We ran rev-vdW-DF2 on the band of the antisymmetric C-H stretch of CH3 bonded to N (the lower in wavenumber of 2 such; one mode per cell) at the reacting site after the step O-H* + SiMe2(NMe2)2 → O-SiMe(NMe2)2* + CH4 on amorphous SiO2 surface with 4.1 OH groups per nm² (supercell cross-section 1.5 nm²) (remark: one small patch, and a learned potential made the glass; the product may have lower forms) and found that its mean length of the stretching bonds is 1.104 Å.
When the band of the Si-H stretch of SiH2 bonded to C and Ge (2 modes per cell) at the reacting site after the step SiH3CH3(g) → SiH2CH3* + H* (at the two atoms of one dimer (bare Si and bare Ge)) on clean Si(001)-2×1 (2.4 nm² cell) is calculated with rev-vdW-DF2 (remark: the product may have lower forms), the mean length of the stretching bonds is 1.499 Å.